First-principles data

Q: What does HSE06-D3(BJ)//r2SCAN+rVV10 with a ωB97M-V cluster correction give for the etch step (*Si)(*SiH)2Si(OCH3) + HF(g) → (*Si)(*SiH)SiF(OCH3) + *SiH2 (HF breaking the Si-Si chain bond) on H/Si(110) at a coverage of one H on every top-layer Si atom (supercell cross-section 1.25 nm²) (remark: r2SCAN+rVV10 missed its lab check on barriers)?
A: The reaction barrier measured from the adsorbed initial state is 1.98 eV, the E(TS) − E(separated reactants) is 1.69 eV and the reverse activation energy is 2.01 eV.

Q: What does rev-vdW-DF2 give for atomic Si adsorbed on Si-terminated NiSi2(111) precovered with 15.6 Si per nm² (1.15 nm² cell) (remark: the surface itself rearranges)?
A: The net Bader charge of the adsorbate is 0.14 e, the change in surface work function after adsorption is -0.09 eV and the ω_max of the adsorbate (harmonic) is 251 1/cm.

Task: estimate the ωB97M-V/SMD//B3LYP-D4 result for aqueous-phase Si–N bond breaking by HF in silicon nitride modeled by the Si(NHSiH3)(NH2)2-NH2 cluster (3 additional explicit H₂O, etchant at 1 mol L⁻¹, associative reaction path) (remark: this method missed its lab check; the change with temperature is unreliable; ωB97M-V's Si-N barriers are far below those from measured etch rates).
Answer: maximum Gibbs energy rise from the reactants or any on- or off-path minimum to a later transition state at 80 °C 18.6 kJ mol⁻¹ and log10 of the per-bond transition state theory rate in s⁻¹ at 80 °C in 1 M etchant 10.1

Q: What does DD-PBE0 on HSE06 geometries give for Ti on Hf's site next to interstitial O in monoclinic HfO2 in P21/c (charge +1, spin 1/2, about C1 symmetry, nucleus: Hf with 8 O at 2.04 to 2.75 Å, 2.75 Å from the atom with the most spin)?
A: The ∫(ρ↑ − ρ↓) dV over the atom's Voronoi cell is -0.003 electrons.

Q: What does r2SCAN-D4/SMD//B3LYP-D4 give for acid hydrolysis of the Si–O bond in the SiGe cluster model SiH2(GeH3)-OH by aqueous H3O⁺ (3 additional explicit H₂O, etchant at 1 mol L⁻¹, associative reaction path) (remark: this method missed its lab check; probably too high, as the hydronium must stay beside the bond)?
A: The complexation free energy at 25 °C (reactant complex minus separated reactants) is 27.4 kJ mol⁻¹, the ΔG(INT) vs. separated reactants (adduct, 25 °C) is 50.0 kJ mol⁻¹ and the Gibbs energy ΔG of the post-reactive complex relative to the reactants at infinite separation (25 °C) is 25.7 kJ mol⁻¹.

Task: estimate the DFT-r2SCAN result for an O atom (bonded to 3 In and 1 Zn; 3.96 Å from the defect) at interstitial H (charge -1; as a hydroxyl; nearest metals Zn at 2.2 Å, In at 2.3 Å, In at 2.4 Å, In at 2.6 Å and Zn at 2.7 Å) in amorphous In-Zn oxide (In:Zn = 2:1) (remark: such values missed their lab check; a learned potential made the glass; it may ionize in a larger cell; metals trap two of the electrons, and in HSE06 such forms are almost never as stable as charge +1; includes a lasting rearrangement of the glass).
Answer: ¹⁷O quadrupole coupling constant (C_Q) 3.30 MHz and EFG asymmetry parameter η 0.49

Task: estimate the LAK on r2SCAN geometries result for an In atom (bonded to 5 O; 2.87 Å from the defect) at interstitial H (charge +1; as a hydroxyl; nearest metals In at 2.6 Å, In at 2.7 Å, In at 2.8 Å, In at 2.9 Å and In at 3.0 Å) in indium zinc oxide (amorphous, 5 In per 1 Zn) (remark: such values missed their lab check, which had only other elements; a learned potential made the glass).
Answer: ¹¹⁵In NMR quadrupolar coupling parameter C_Q -242 MHz

Q: What does DFT-HSE06 give for Al on Zr's site near the interface of amorphous ZrO2 on amorphous Al2O3 (4.7 Å into the amorphous ZrO2 from interface 1, at a site bonded to 6 O) (remark: one site in one model; a metastable level; involves a charge at which the stack's own anions bond to each other; not converged with the cell's size; this method missed its lab check; includes rebonding)?
A: The 1D configuration coordinate offset ΔQ, charge states +1/0 is 11.1 amu^½ Å.